Simulation summary

Q: What does r²SCAN give for a Ga atom (neighbours O at 1.81, 1.88, 1.92, 2.04 and 2.08 Å; nearest metal Ga at 2.88 Å; 4.88 Å from the defect) at an O vacancy (charge +1; the missing O was bonded to 2 Ga and 1 Zn; nearest metals Ga at 1.6 Å, Ga at 2.0 Å, Zn at 2.4 Å, Zn at 3.1 Å and Zn at 3.2 Å) in amorphous ternary oxide containing gallium and zinc in a mole ratio of 1 to 1 (remark: a learned potential made the glass; this form is never the stable one in HSE06)?
A: The s contribution to the local spin moment in the PAW sphere is 0.002 electrons, the on-site p spin magnetisation within the PAW radius is 0.003 electrons and the spin-up minus spin-down d occupation in the atom's PAW sphere is 0.002 electrons.

Q: What does HSE06 on r2SCAN geometries give for an O atom (neighbours Ga at 1.79 Å (which has 3 O), Ga at 1.82 Å (4 O), Zn at 2.08 Å (5 O); 3.11 Å from the defect) at an O vacancy with one H 2.2 Å away (charge 0; as H on metal; the missing O was bonded to 2 Ga and 1 Zn; the metals nearest to the vacant site are Ga at 1.8 Å, Ga at 2.0 Å, Zn at 2.4 Å, Ga at 3.1 Å and Ga at 3.1 Å) in amorphous Ga-Zn oxide (Ga:Zn = 5:1) (remark: a learned potential made the glass; this form is never the stable one in HSE06)?
A: The s contribution to the local spin moment in the PAW sphere is 0.002 electrons and the on-site p spin magnetisation within the PAW radius is 0.059 electrons.

Q: What does LAK on r2SCAN geometries give for an O atom (neighbours Zn at 1.95 Å (which has 2 O), Zn at 2.06 Å (4 O), In at 2.23 Å (6 O), In at 2.28 Å (6 O); 3.77 Å from the defect) at an O vacancy holding one H (charge 0; as H on metal; the missing O was bonded to 1 In and 2 Zn; nearest metals Zn at 1.9 Å, In at 2.2 Å, Zn at 2.2 Å, In at 2.8 Å and Zn at 3.1 Å) in In-Ga-Zn oxide (amorphous, 2:1:3 metal atomic ratio) (remark: a learned potential made the glass; it may ionize in a larger cell; this form is never the stable one in HSE06)?
A: The s contribution to the local spin moment in the PAW sphere is 0.007 electrons and the on-site p spin magnetisation within the PAW radius is 0.055 electrons.

Q: What does LAK on r2SCAN geometries give for an H atom (neighbours Ga at 1.79 Å (which has 3 O), In at 1.92 Å (4 O); nearest O at 2.75 and 2.82 Å) at an O vacancy holding one H (charge 0; as H on metal; the missing O was bonded to 1 In, 1 Ga and 1 Zn; nearest metals In at 2.0 Å, Zn at 2.2 Å, Ga at 2.4 Å, Zn at 3.1 Å and Zn at 3.2 Å) in In-Ga-Zn oxide (amorphous, 1:1:2 metal atomic ratio) (remark: a learned potential made the glass; it may ionize in a larger cell; this form is never the stable one in HSE06)?
A: The s contribution to the local spin moment in the PAW sphere is 0.000 electrons.

Q: What does HSE06 on r2SCAN geometries give for an O atom (neighbours Ga at 1.85 Å (which has 3 O), In at 2.15 Å (5 O), In at 2.32 Å (5 O), In at 2.34 Å (5 O); 2.86 Å from the defect) at an O vacancy holding one H (charge 0; as H on metal; the missing O was bonded to 2 In and 2 Zn; nearest metals Zn at 1.8 Å, In at 2.1 Å, Zn at 2.5 Å, In at 2.5 Å and Zn at 3.7 Å) in In-Ga-Zn oxide (amorphous, 3:1:1 metal atomic ratio) (remark: a learned potential made the glass; it may ionize in a larger cell; this form is never the stable one in HSE06)?
A: The s contribution to the local spin moment in the PAW sphere is 0.007 electrons and the on-site p spin magnetisation within the PAW radius is 0.040 electrons.

Task: estimate the LAK on r2SCAN geometries result for a Ga atom (neighbours O at 1.85, 1.89 and 1.92 Å; H at 1.56 Å; nearest metal In at 3.05 Å; 1.56 Å from the defect) at an O vacancy holding one H (charge 0; as H on metal; the missing O was bonded to 2 In and 1 Ga; nearest metals In at 2.1 Å, Ga at 2.2 Å, In at 2.4 Å, Zn at 3.8 Å and In at 3.9 Å) in In-Ga-Zn oxide (amorphous, 10:1:1 metal atomic ratio) (remark: a learned potential made the glass; it may ionize in a larger cell; this form is never the stable one in HSE06).
Answer: s contribution to the local spin moment in the PAW sphere 0.006 electrons, on-site p spin magnetisation within the PAW radius 0.007 electrons and spin-up minus spin-down d occupation in the atom's PAW sphere 0.003 electrons

Task: estimate the LAK on r2SCAN geometries result for a Zn atom (neighbours O at 1.83, 1.85 and 2.40 Å; nearest metal In at 2.80 Å; 2.42 Å from the defect) at an O vacancy holding one H (charge 0; as H on metal; the missing O was bonded to 2 In and 1 Zn; nearest metals In at 1.6 Å, Zn at 2.4 Å, In at 2.4 Å, Ga at 3.0 Å and In at 3.7 Å) in amorphous InGaZnO4 with a low mass density of 4.75 g cm⁻³ (remark: a learned potential made the glass; it may ionize in a larger cell; this form is never the stable one in HSE06).
Answer: s contribution to the local spin moment in the PAW sphere 0.029 electrons, on-site p spin magnetisation within the PAW radius 0.049 electrons and spin-up minus spin-down d occupation in the atom's PAW sphere 0.020 electrons

Q: What does LAK on r2SCAN geometries give for an In atom (neighbours O at 2.12, 2.13, 2.18, 2.25, 2.35 and 2.46 Å; nearest metal Zn at 3.00 Å; 5.98 Å from the defect) at an O vacancy holding one H (charge 0; as H on metal; the missing O was bonded to 2 In and 1 Zn; nearest metals Zn at 1.9 Å, In at 2.1 Å, In at 2.9 Å, In at 3.2 Å and In at 3.4 Å) in amorphous ternary oxide containing indium and zinc in a mole ratio of 1 to 1 (remark: a learned potential made the glass; it may ionize in a larger cell; this form is never the stable one in HSE06)?
A: The s contribution to the local spin moment in the PAW sphere is 0.002 electrons, the on-site p spin magnetisation within the PAW radius is 0.000 electrons and the spin-up minus spin-down d occupation in the atom's PAW sphere is 0.000 electrons.

Q: What does r²SCAN give for an O atom (neighbours Ga at 1.83 Å (which has 4 O), In at 2.06 Å (6 O), In at 2.13 Å (4 O); 3.26 Å from the defect) at an O vacancy with one H 2.7 Å away (charge 0; as H on metal; the missing O was bonded to 1 In, 1 Ga and 2 Zn; the metals nearest to the vacant site are Ga at 1.7 Å, In at 2.0 Å, Zn at 2.8 Å, Zn at 3.0 Å and Zn at 3.0 Å) in In-Ga-Zn oxide (amorphous, 3:1:2 metal atomic ratio) (remark: a learned potential made the glass; it may ionize in a larger cell; this form is never the stable one in HSE06)?
A: The s contribution to the local spin moment in the PAW sphere is 0.005 electrons and the on-site p spin magnetisation within the PAW radius is 0.041 electrons.

Q: What does r²SCAN give for a Ga atom (neighbours O at 1.89, 1.92, 2.09 and 2.09 Å; nearest metal Ga at 3.05 Å; 1.76 Å from the defect) with the most spin in its sphere at an O vacancy with one H 2.5 Å away (charge 0; as H on metal; the missing O was bonded to 3 Ga; the metals nearest to the vacant site are Ga at 1.8 Å, Ga at 1.8 Å, Ga at 2.5 Å, Ga at 3.1 Å and Ga at 3.4 Å) in a-Ga2O3 (remark: a learned potential made the glass; this form is never the stable one in HSE06)?
A: The s contribution to the local spin moment in the PAW sphere is 0.137 electrons, the on-site p spin magnetisation within the PAW radius is 0.095 electrons and the spin-up minus spin-down d occupation in the atom's PAW sphere is 0.005 electrons.

Q: What does LAK on r2SCAN geometries give for an H atom (neighbours Zn at 1.66 Å (which has 3 O), Ga at 1.83 Å (4 O); nearest O at 2.40 and 2.54 Å) at an O vacancy holding one H (charge 0; as H on metal; the missing O was bonded to 2 Ga and 2 Zn; nearest metals Zn at 1.9 Å, Ga at 2.0 Å, Zn at 2.4 Å, Ga at 2.4 Å and Zn at 3.4 Å) in amorphous Ga-Zn oxide (Ga:Zn = 2:1) (remark: a learned potential made the glass; it may ionize in a larger cell; this form is never the stable one in HSE06)?
A: The s contribution to the local spin moment in the PAW sphere is 0.015 electrons.

Task: estimate the LAK on r2SCAN geometries result for a Ga atom (neighbours O at 1.81, 1.86, 1.86 and 1.88 Å; nearest metal Ga at 3.00 Å; 4.4 Å from the defect) at an O vacancy (charge +1; the missing O was bonded to 2 Ga and 1 Zn; nearest metals Ga at 1.7 Å, Ga at 2.5 Å, Zn at 2.6 Å, Ga at 2.9 Å and Ga at 3.5 Å) in In-Ga-Zn oxide (amorphous, 1:4:1 metal atomic ratio) (remark: a learned potential made the glass; it may ionize in a larger cell; this form is never the stable one in HSE06).
Answer: s contribution to the local spin moment in the PAW sphere 0.010 electrons, on-site p spin magnetisation within the PAW radius 0.007 electrons and spin-up minus spin-down d occupation in the atom's PAW sphere 0.001 electrons

Q: What does r²SCAN give for an H atom (neighbours Zn at 1.72 Å (which has 4 O), In at 1.93 Å (3 O); nearest O at 2.43 and 2.47 Å) at an O vacancy holding one H (charge 0; as H on metal; the missing O was bonded to 2 In, 1 Ga and 1 Zn; nearest metals In at 2.0 Å, Zn at 2.2 Å, Ga at 2.4 Å, In at 2.9 Å and Ga at 3.5 Å) in In-Ga-Zn oxide (amorphous, 2:3:1 metal atomic ratio) (remark: a learned potential made the glass; it may ionize in a larger cell; this form is never the stable one in HSE06)?
A: The s contribution to the local spin moment in the PAW sphere is 0.029 electrons.

Q: What does r²SCAN give for a Zn atom (neighbours O at 1.94, 2.00, 2.05, 2.19 and 2.25 Å; nearest metal Ga at 2.75 Å; 4.49 Å from the defect) at an O vacancy (charge +1; the missing O was bonded to 2 Ga and 1 Zn; nearest metals Zn at 1.4 Å, Ga at 2.1 Å, Ga at 2.5 Å, Ga at 2.7 Å and Ga at 3.3 Å) in amorphous ternary oxide containing gallium and zinc in a mole ratio of 1 to 2 (remark: a learned potential made the glass; this form is never the stable one in HSE06)?
A: The s contribution to the local spin moment in the PAW sphere is 0.003 electrons, the on-site p spin magnetisation within the PAW radius is 0.002 electrons and the spin-up minus spin-down d occupation in the atom's PAW sphere is 0.001 electrons.

Q: What does HSE06 on r2SCAN geometries give for an O atom (neighbours Zn at 1.99 Å (which has 4 O), Zn at 2.01 Å (3 O), Zn at 2.02 Å (4 O), In at 2.19 Å (5 O); 2.57 Å from the defect) at an O vacancy with one H 3.3 Å away (charge 0; as H on metal; the missing O was bonded to 4 Zn; the metals nearest to the vacant site are In at 1.8 Å, Zn at 2.0 Å, Zn at 2.1 Å, In at 2.5 Å and Zn at 3.4 Å) in amorphous ternary oxide containing indium and zinc in a mole ratio of 1 to 5 (remark: a learned potential made the glass; it may ionize in a larger cell; this form is never the stable one in HSE06)?
A: The s contribution to the local spin moment in the PAW sphere is 0.009 electrons and the on-site p spin magnetisation within the PAW radius is 0.053 electrons.

Task: estimate the LAK on r2SCAN geometries result for an O atom (neighbours Ga at 1.84 Å (which has 4 O), In at 2.10 Å (5 O), In at 2.12 Å (6 O); 3.93 Å from the defect) at an O vacancy holding one H (charge 0; as H on metal; the missing O was bonded to 1 In and 2 Ga; nearest metals Ga at 1.7 Å, Ga at 1.9 Å, Ga at 3.0 Å, Ga at 3.2 Å and In at 3.3 Å) in amorphous ternary oxide containing indium and gallium in a mole ratio of 1 to 2 (remark: a learned potential made the glass; it may ionize in a larger cell; this form is never the stable one in HSE06).
Answer: s contribution to the local spin moment in the PAW sphere 0.006 electrons and on-site p spin magnetisation within the PAW radius 0.041 electrons

Q: What does LAK on r2SCAN geometries give for a Ga atom (neighbours O at 1.86, 1.88 and 1.91 Å; nearest metal Ga at 2.68 Å; 4.28 Å from the defect) with the most spin in its sphere at an O vacancy holding one H (charge 0; as H on metal; the missing O was bonded to 1 Ga and 3 Zn; nearest metals Zn at 1.5 Å, Ga at 2.0 Å, Zn at 2.5 Å, Ga at 3.1 Å and Zn at 3.1 Å) in In-Ga-Zn oxide (amorphous, 1:3:6 metal atomic ratio) (remark: a learned potential made the glass; this form is never the stable one in HSE06)?
A: The s contribution to the local spin moment in the PAW sphere is 0.120 electrons, the on-site p spin magnetisation within the PAW radius is 0.113 electrons and the spin-up minus spin-down d occupation in the atom's PAW sphere is 0.004 electrons.

Q: What does r²SCAN give for an In atom (neighbours O at 2.07, 2.08, 2.15 and 2.26 Å; nearest metal Ga at 2.93 Å; 2.93 Å from the defect) at an O vacancy holding one H (charge 0; as H on metal; the missing O was bonded to 4 In; nearest metals In at 2.1 Å, In at 2.1 Å, In at 2.1 Å, In at 2.6 Å and In at 2.9 Å) in In-Ga-Zn oxide (amorphous, 3:2:1 metal atomic ratio) (remark: a learned potential made the glass; it may ionize in a larger cell; this form is never the stable one in HSE06)?
A: The s contribution to the local spin moment in the PAW sphere is 0.062 electrons, the on-site p spin magnetisation within the PAW radius is 0.067 electrons and the spin-up minus spin-down d occupation in the atom's PAW sphere is 0.013 electrons.

Task: estimate the LAK on r2SCAN geometries result for an H atom (neighbours Ga at 1.65 Å (which has 3 O), Zn at 1.76 Å (3 O); nearest O at 2.59 and 2.68 Å) at an O vacancy holding one H (charge 0; as H on metal; the missing O was bonded to 2 Ga and 1 Zn; nearest metals Zn at 1.7 Å, Ga at 1.9 Å, Ga at 1.9 Å, Ga at 3.1 Å and Zn at 3.3 Å) in In-Ga-Zn oxide (amorphous, 1:2:1 metal atomic ratio) (remark: a learned potential made the glass; it may ionize in a larger cell; this form is never the stable one in HSE06).
Answer: s contribution to the local spin moment in the PAW sphere 0.032 electrons

Q: What does HSE06 on r2SCAN geometries give for an H atom (neighbours In at 2.01 Å (which has 5 O), In at 2.25 Å (4 O), In at 2.28 Å (4 O); nearest O at 2.65 and 2.74 Å) at an O vacancy holding one H (charge 0; as H on metal; the missing O was bonded to 3 In and 1 Zn; nearest metals In at 2.0 Å, In at 2.1 Å, In at 2.4 Å, Zn at 2.5 Å and Zn at 3.5 Å) in In-Ga-Zn oxide (amorphous, 2:1:1 metal atomic ratio) (remark: a learned potential made the glass; it may ionize in a larger cell; this form is never the stable one in HSE06)?
A: The s contribution to the local spin moment in the PAW sphere is 0.042 electrons.

Q: What does HSE06 on r2SCAN geometries give for an In atom (neighbours O at 2.09, 2.11, 2.16, 2.20 and 2.25 Å; nearest metal In at 3.20 Å; 3.62 Å from the defect) at an O vacancy with one H 3.6 Å away (charge 0; as H on metal; the missing O was bonded to 3 In; the metals nearest to the vacant site are In at 2.0 Å, In at 2.0 Å, In at 2.7 Å, In at 3.4 Å and In at 3.5 Å) in amorphous In-Zn oxide (In:Zn = 2:1) (remark: a learned potential made the glass; it may ionize in a larger cell; this form is never the stable one in HSE06)?
A: The s contribution to the local spin moment in the PAW sphere is 0.002 electrons, the on-site p spin magnetisation within the PAW radius is 0.001 electrons and the spin-up minus spin-down d occupation in the atom's PAW sphere is 0.001 electrons.

Q: What does HSE06 on r2SCAN geometries give for a Zn atom (neighbours O at 1.96, 1.97 and 2.22 Å; nearest metal Zn at 2.60 Å; 2.19 Å from the defect) with the most spin in its sphere at an O vacancy holding one H (charge 0; as H on metal; the missing O was bonded to 4 Zn; nearest metals Zn at 1.9 Å, Zn at 1.9 Å, Zn at 2.2 Å, Zn at 2.7 Å and Zn at 2.9 Å) in amorphous Ga-Zn oxide (Ga:Zn = 1:5) (remark: a learned potential made the glass; it may ionize in a larger cell; this form is never the stable one in HSE06)?
A: The s contribution to the local spin moment in the PAW sphere is 0.082 electrons, the on-site p spin magnetisation within the PAW radius is 0.056 electrons and the spin-up minus spin-down d occupation in the atom's PAW sphere is 0.008 electrons.

Q: What does r²SCAN give for a Ga atom (neighbours O at 1.84, 1.85 and 1.97 Å; nearest metal In at 2.99 Å; 2.13 Å from the defect) with the most spin in its sphere at an O vacancy with one H 3.1 Å away (charge 0; as a hydroxyl; the missing O was bonded to 1 In and 2 Ga; the metals nearest to the vacant site are Ga at 1.5 Å, Ga at 1.5 Å, Ga at 3.0 Å, In at 3.0 Å and In at 3.4 Å) in amorphous ternary oxide containing indium and gallium in a mole ratio of 1 to 5 (remark: a learned potential made the glass; this form is never the stable one in HSE06)?
A: The s contribution to the local spin moment in the PAW sphere is 0.191 electrons, the on-site p spin magnetisation within the PAW radius is 0.146 electrons and the spin-up minus spin-down d occupation in the atom's PAW sphere is -0.003 electrons.

Task: estimate the HSE06 on r2SCAN geometries result for an In atom (neighbours O at 2.07, 2.11, 2.12 and 2.29 Å; H at 2.40 Å; nearest metal Zn at 2.90 Å; 1.94 Å from the defect) at an O vacancy with one H 3.5 Å away (charge 0; as H on metal; the missing O was bonded to 2 In, 1 Ga and 1 Zn; the metals nearest to the vacant site are Zn at 1.9 Å, In at 1.9 Å, Zn at 2.7 Å, In at 2.7 Å and In at 3.5 Å) in amorphous In-Ga-Zn oxide (In:Ga:Zn = 4:1:1) (remark: a learned potential made the glass; it may ionize in a larger cell; this form is never the stable one in HSE06).
Answer: s contribution to the local spin moment in the PAW sphere 0.062 electrons, on-site p spin magnetisation within the PAW radius 0.044 electrons and spin-up minus spin-down d occupation in the atom's PAW sphere 0.012 electrons

Task: estimate the r²SCAN result for an In atom (neighbours O at 2.09, 2.13, 2.14, 2.21, 2.22 and 2.51 Å; nearest metal Zn at 2.89 Å; 5.32 Å from the defect) at an O vacancy holding one H (charge 0; as H on metal; the missing O was bonded to 2 In and 1 Ga; nearest metals Ga at 1.6 Å, In at 1.7 Å, Ga at 3.3 Å, In at 3.4 Å and Zn at 3.5 Å) in In-Ga-Zn oxide (amorphous, 2:1:2 metal atomic ratio) (remark: a learned potential made the glass; it may ionize in a larger cell; this form is never the stable one in HSE06).
Answer: s contribution to the local spin moment in the PAW sphere 0.003 electrons, on-site p spin magnetisation within the PAW radius 0.001 electrons and spin-up minus spin-down d occupation in the atom's PAW sphere 0.000 electrons

Task: estimate the LAK on r2SCAN geometries result for an O atom (neighbours Ga at 2.01 Å (which has 5 O), Zn at 2.04 Å (4 O), In at 2.20 Å (4 O), In at 2.20 Å (5 O); 3.93 Å from the defect) at an O vacancy holding one H (charge 0; as H on metal; the missing O was bonded to 1 In and 2 Ga; nearest metals Ga at 1.8 Å, Ga at 2.0 Å, In at 2.4 Å, Zn at 3.3 Å and In at 3.6 Å) in In-Ga-Zn oxide (amorphous, 1:3:2 metal atomic ratio) (remark: a learned potential made the glass; this form is never the stable one in HSE06).
Answer: s contribution to the local spin moment in the PAW sphere 0.013 electrons and on-site p spin magnetisation within the PAW radius 0.103 electrons

Task: estimate the r²SCAN result for an In atom (neighbours O at 2.06, 2.11, 2.16, 2.18 and 2.26 Å; nearest metal In at 3.15 Å; 5.34 Å from the defect) at an O vacancy holding one H (charge 0; as H on metal; the missing O was bonded to 2 In and 1 Zn; nearest metals Zn at 1.8 Å, In at 1.8 Å, In at 3.3 Å, Ga at 3.5 Å and In at 3.5 Å) in In-Ga-Zn oxide (amorphous, 4:2:3 metal atomic ratio) (remark: a learned potential made the glass; it may ionize in a larger cell; this form is never the stable one in HSE06).
Answer: s contribution to the local spin moment in the PAW sphere 0.003 electrons, on-site p spin magnetisation within the PAW radius 0.001 electrons and spin-up minus spin-down d occupation in the atom's PAW sphere 0.000 electrons

Task: estimate the r²SCAN result for a Ga atom (neighbours O at 1.87, 1.87 and 1.93 Å; H at 1.54 Å; nearest metal In at 2.93 Å; 1.54 Å from the defect) at an O vacancy holding one H (charge 0; as H on metal; the missing O was bonded to 2 In and 1 Ga; nearest metals In at 2.0 Å, Ga at 2.2 Å, Ga at 2.9 Å, In at 3.3 Å and In at 3.6 Å) in amorphous ternary oxide containing indium and gallium in a mole ratio of 3 to 1 (remark: a learned potential made the glass; it may ionize in a larger cell; this form is never the stable one in HSE06).
Answer: s contribution to the local spin moment in the PAW sphere 0.007 electrons, on-site p spin magnetisation within the PAW radius 0.009 electrons and spin-up minus spin-down d occupation in the atom's PAW sphere 0.002 electrons

Q: What does LAK on r2SCAN geometries give for an O atom (neighbours Ga at 1.96 Å (which has 5 O), Ga at 1.99 Å (4 O), In at 2.31 Å (6 O), In at 2.41 Å (7 O); 2.33 Å from the defect) at an O vacancy with one H 3.1 Å away (charge 0; as H on metal; the missing O was bonded to 1 In and 2 Ga; the metals nearest to the vacant site are Ga at 1.9 Å, Ga at 2.2 Å, In at 2.2 Å, Ga at 2.6 Å and Ga at 3.5 Å) in amorphous ternary oxide containing indium and gallium in a mole ratio of 1 to 1 (remark: a learned potential made the glass; it may ionize in a larger cell; this form is never the stable one in HSE06)?
A: The s contribution to the local spin moment in the PAW sphere is 0.005 electrons and the on-site p spin magnetisation within the PAW radius is 0.052 electrons.

Task: estimate the LAK on r2SCAN geometries result for an In atom (neighbours O at 2.13, 2.13, 2.14, 2.15 and 2.22 Å; nearest metal Ga at 3.10 Å; 2.49 Å from the defect) at an O vacancy with one H 4.0 Å away (charge 0; as H on metal; the missing O was bonded to 4 Zn; the metals nearest to the vacant site are Zn at 1.7 Å, Zn at 1.9 Å, Zn at 2.0 Å, In at 2.5 Å and Zn at 3.2 Å) in In-Ga-Zn oxide (amorphous, 5:1:6 metal atomic ratio) (remark: a learned potential made the glass; it may ionize in a larger cell; this form is never the stable one in HSE06).
Answer: s contribution to the local spin moment in the PAW sphere 0.004 electrons, on-site p spin magnetisation within the PAW radius 0.002 electrons and spin-up minus spin-down d occupation in the atom's PAW sphere 0.001 electrons